Formula	Space group	System	Theory	Remark	Result
Cu<sub>2</sub>GeS<sub>3</sub>	#44	substitutional arsenic impurity at the sulfur site (AsS) (next to 3 Cu and 1 Ge), 1 in every 15 substituted	r2SCAN	-	substitution energy 1.36 eV
La4YSe5	I4/mmm	(110) surface, 6.0 Å film	PBEsol	-	E<sub>surf</sub> 0.53 J m⁻²
Au6Ag	P4/mmm	Zn substituting for Ag, 1 in 4	r²SCAN+rVV10	-	electronic density of states near the Fermi level (within about 0.4 eV) 0.241 states/eV per atom
Ge2Si5C	Cm	Sn substituting for Si (site 4 of 5), 1 in 30	r2SCAN	-	cell length a 9.272 Å; cell parameter along the b axis 3.698 Å; unit-cell parameter c 8.947 Å; mean dopant-site bond length (CN = 2) 2.353 Å; relative change in mean atomic volume 1.470 %
ordered MgCo<sub>2</sub>As<sub>1.5</sub>P<sub>0.5</sub>	#38	-	HSE06	doubtful	volume 14.4 Å³/atom
Ti2Rh9Cu	P4/mmm	neutral Rh vacancy (site 4 of 4), 48-atom cell	r2SCAN	-	electronic density of states near the Fermi level (within about 0.4 eV) 0.881 states/eV per atom
Ag<sub>4</sub>In<sub>2</sub>Zn	#12	-	r2SCAN	-	electronic density of states near the Fermi level (within about 0.2 eV) 0.290 states/eV per atom
ZnInAsTe	R3m	-	HSEsol+SOC	-	theoretical minimum direct band gap 0.627 eV
Rh	-	(001) surface plane, t<sub>film</sub> = 9.4 Å	r2SCAN	-	mean distance to the closest neighbouring atom 2.640 Å; film thickness (nucleus to nucleus) 7.458 Å; closest atom–atom distance 2.628 Å
Si<sub>10</sub>Ta<sub>2</sub>W<sub>3</sub>	#12	-	r2SCAN	-	electronic density of states near the Fermi level (within about 0.4 eV) 0.218 states/eV per atom
PdTi	-	(100) thin film, thickness ≈ 11 Å	optB88-vdW	-	WF 4.40 eV
Mg25Sn2Te27	Cm	close pair	PBEsol0	doubtful: it includes the strain energy of another functional's geometry	defect–defect interaction energy (negative if attractive) -0.038 eV
AlCNSi	#156	(11-20) surface plane, t<sub>film</sub> = 9.3 Å	WC	-	CBM depth below vacuum 3.14 eV
Zr3NbTe8	R-3m	sheet, 1 layer	PET-OMat-S (machine-learned potential)	doubtful: it includes the strain energy of another functional's geometry	E<sub>f</sub> -0.76 eV/atom
Pd<sub>3</sub>TiZn<sub>2</sub>	#123	-	r²SCAN+D3(BJ)-ATM	-	E<sub>f</sub> -0.60 eV/atom
PdScSn	#190	substitutional nickel impurity at the palladium site (NiPd) (10-fold site), 1 in every 12 substituted	r²SCAN+rVV10	-	substitution energy 0.82 eV
NiO<sub>4</sub>W	#13	substitutional chlorine impurity at the oxygen site (ClO) (next to 1 Ni and 2 W), 1 in every 16 substituted	PBEsol	not the ground state	net μ<sub>spin</sub> per cell 7 Bohr magnetons; highest spin magnetic moment among all atomic sites 1.444 Bohr magnetons
CaCu<sub>2</sub>O<sub>3</sub>	#59	substitutional magnesium impurity at the copper site (MgCu), 1 in every 16 substituted	HSE06	-	electronic density of states near the Fermi level (within about 0.4 eV) 0.209 states/eV per atom
IrSi<sub>2</sub>Y<sub>2</sub>	#12	(010) surface plane, t<sub>film</sub> = 8.3 Å	HSE06	doubtful: it includes the strain energy of another functional's geometry	E<sub>surf</sub> 1.79 J m⁻²
AsAuSi	#1	-	HSE06	-	theoretical width of the largest electronic gap close to E<sub>F</sub> 0.815 eV; theoretical highest occupied to lowest unoccupied eigenvalue gap 0.815 eV
In<sub>5</sub>Nb<sub>2</sub>	#127	(100) surface plane, t<sub>film</sub> = 10.0 Å	OFR2	-	electronic density of states near the Fermi level (within about 0.2 eV) 0.834 states/eV per atom
AsSc<sub>3</sub>Te	#11	-	r²SCAN+SOC	-	electronic density of states near the Fermi level (within about 0.2 eV) 0.751 states/eV per atom
ordered CsNa<sub>0.5</sub>Li<sub>0.5</sub>Te	#115	-	B3LYP	-	theoretical band gap 3.55 eV
Bi<sub>2</sub>CaO<sub>4</sub>	#12	substitutional zirconium impurity at the bismuth site (ZrBi), 1 in every 8 substituted	vdW-DF2	doubtful: it includes the strain energy of another functional's geometry	substitution energy -5.50 eV